Simulation summary

Calculations on C on O's site next to Cl on O's site in monoclinic ZrO2 in P21/c (charge +3, on the O site with 3 Zr at 2.05 to 2.16 Å, atom: C with 2 O at 1.44 to 1.53 Å and 5 Zr at 2.44 to 2.83 Å, part of the defect) with r2SCAN ΔSCF (remark: such values missed their lab check) yield an initial-state C 1s binding-energy shift with respect to the C interstitial with charge +4 of -4.72 eV.

Calculations on a C atom (bonded to 3 H and C; one of 2 alike) of intact adsorbed SiH3(NEt2) on clean Cu(111) surface (adsorbate coverage of 1.14 per nm²) with r2SCAN ΔSCF on r2SCAN+rVV10 geometries (remark: not checked against measurements) yield an initial-state part of the C 1s shift (relative to C bonded to 3 H and C in gaseous SiH3(NEt2), after adding the adsorbate-free surface's work function) of 1.22 eV.

Calculations on a C atom (in C5H7O2; bonded to O and 2 C; one of 2 alike) of reacted acetylacetone (enol) (split into C5H7O2 (on Hf) and H (on N)) on aminated monoclinic HfO2(001), with 3.8 bridging NH2 and 3.8 bridging OH per nm² (coverage 0.95 per nm²) with r2SCAN ΔSCF on r2SCAN+rVV10 geometries (remark: not checked against measurements; the surface is metastable, as it has a lower form; other products may be lower) yield an initial-state part of the C 1s shift (relative to C bonded to O and 2 C in gaseous Hacac, C-O 1.25 Å, C-C 1.43 to 1.50 Å) of 0.62 eV.

With r2SCAN ΔSCF on r2SCAN+rVV10 geometries, we obtain for a C atom (bonded to 2 O and C) of intact adsorbed acetic acid on bare (110) face of In0.5Ga0.5As (adsorbate coverage of 0.69 per nm²) (remark: not checked against measurements; the alloy is an ordered stand-in) a C 1s BE shift due to initial-state effects (ref. C bound to 2 O and C in AcOH vapour) of 1.63 eV.